DFT results

Compound  Symmetry  Case  Theory  Remark  Surface energy γ [J/m^2]
Pt3Sb  I4/mmm  (001) surface  r2SCAN meta-GGA  -  1.08
OsAsSe (11-1)  No. 14  -  r2SCAN meta-GGA  -  1.39
BiSe2 (10-17)  No. 166  -  r2SCAN+D4  -  0.12
MnFe4SiB2 (110)  No. 140  -  r2SCAN meta-GGA  -  2.44
Lu7Y8RuO16(O2)8 (120)  No. 8  -  r2SCAN meta-GGA  -  0.94
LiSH (101)  No. 54  -  r2SCAN+rVV10  -  0.29
Y2AgCd (110)  No. 123  -  r2SCAN meta-GGA  -  1.07
Nd2PdO4 (011)  No. 64  -  r2SCAN meta-GGA  may be polar  1.36
Lu3Tl  P63/mmc  (0001) surface  r2SCAN meta-GGA  -  1.02
Ca2Ir (211)  No. 140  -  r2SCAN meta-GGA  -  0.78
Bi4MgO8 (10-1)  No. 2  -  r2SCAN meta-GGA  -  0.18
MgCu3Au4 (114)  No. 139  -  r2SCAN meta-GGA  -  1.05
Zn2SnSiP4 (211)  No. 82  -  r2SCAN meta-GGA  -  0.94
YZr4N4  I4/m  (110) surface  r2SCAN meta-GGA  -  1.91
CuAu-I ordered In0.5Ga0.5As (110)  No. 115  -  r2SCAN+rVV10  -  0.91
Nb3N2 (20-25)  No. 167  -  r2SCAN meta-GGA  -  2.66
TaV3C  Pnma  (101) surface  r2SCAN meta-GGA  -  3.10
CaLaCoNbO6 (011)  No. 7  -  r2SCAN meta-GGA  may be polar  1.18
Sr8Hf7WN16 (100)  No. 12  -  r2SCAN meta-GGA  -  0.80
Cu8Ag (001)  No. 139  -  r2SCAN meta-GGA  -  1.25
michenerite (BiPdTe)  -  (100) surface plane  r2SCAN+rVV10  -  0.65
Ti4Hg2N (311)  No. 227  -  r2SCAN+rVV10  -  1.71
Li3LaPd2 (10-11)  No. 191  -  r2SCAN meta-GGA  -  0.82
ordered AgCd0.5Zn0.5 (102)  No. 123  -  r2SCAN meta-GGA  -  0.88